Computed values

Calculations on Ca6Te2Se3 (C2/m, monoclinic) with N12-SX yield a theoretical band gap of 0.94 eV.